formula, system, method, remark, result
amorphous 3:2:1 indium-gallium-zinc oxide, "Zn atom (neighbours O at 1.92, 1.93, 2.02 and 2.03 Å; nearest metal Zn at 2.74 Å; 2.27 Å from the defect) at interstitial H (charge +1; as a hydroxyl; nearest metals Zn at 2.3 Å, In at 2.4 Å, In at 2.6 Å, In at 2.7 Å and In at 3.5 Å)", r2SCAN, such values missed their lab check; a learned potential made the glass, C_Q(⁶⁷Zn) -22.3 MHz; EFG asymmetry parameter η 0.86
amorphous In-Zn oxide (In:Zn = 1:2), "Zn atom (bonded to 4 O; 2.48 Å from the defect) at interstitial H (charge +1; as a hydroxyl; nearest metals Zn at 2.5 Å, Zn at 2.5 Å, Zn at 2.7 Å, Zn at 2.7 Å and In at 2.8 Å)", HSE06 on r²SCAN geometries, such values missed their lab check; a learned potential made the glass, C_Q(⁶⁷Zn) 19.4 MHz